First-principles data

When Ir substituting for Ru in RuTlF6 [R-3] (1 in 4) is calculated with PBEsol+SOC (remark: doubtful: the moment doesn't fit the electron count, so bands are partly filled on this k-mesh), the total spin moment per cell is 10.04 Bohr magnetons, the largest atomic spin magnetic moment is 2.035 Bohr magnetons and the maximum on-site orbital magnetic moment (absolute value) is 0.261 Bohr magnetons.
We ran HSE06 on a neutral Cu monovacancy (site 1 of 2) in Ag1 Cu4 F8 [C2/m, No. 12] (26-atom cell) and found that its total spin moment per cell is 7 Bohr magnetons and its largest atomic spin magnetic moment is 0.843 Bohr magnetons.
We ran LDA on Co substituting for Mg in CaTi2O4-type magnesium aluminum oxide (1 in 6) and found that its total spin moment per cell is 3 Bohr magnetons and its largest atomic spin magnetic moment is 2.605 Bohr magnetons.
We ran PBEsol on K substituting for Sr (site 3 of 3) in O9 Sc4 Sr3 [R3, No. 146] (1 in 6) and found that its total spin moment per cell is 0.963 Bohr magnetons and its largest atomic spin magnetic moment is 0.203 Bohr magnetons.
We ran r²SCAN+D3(BJ) on Pd substituting for Ge in spinel magnesium orthogermanate (1 in 8) and found that its total spin moment per cell is 4 Bohr magnetons and its largest atomic spin magnetic moment is 1.683 Bohr magnetons.
When a neutral Al-on-Nb antisite defect in Al1 Mg1 Nb1 Ru1 [F-43m, No. 216] (32-atom cell) is calculated with TASK (remark: doubtful: the moment doesn't fit the electron count, so bands are partly filled on this k-mesh), the total spin moment per cell is 0.651 Bohr magnetons and the largest atomic spin magnetic moment is 0.041 Bohr magnetons.
When vanadium substituting for Zr in a sheet of zirconium(IV) sulfide (11.1% V) is calculated with HLE16, the total spin moment per cell is 1 Bohr magnetons and the largest atomic spin magnetic moment is 1.788 Bohr magnetons.
When Fe substituting for Cu in Cu2CdSiS4 [Pmn21] (1 in 8) is calculated with r²SCAN+rVV10, the total spin moment per cell is 3 Bohr magnetons and the largest atomic spin magnetic moment is 2.652 Bohr magnetons.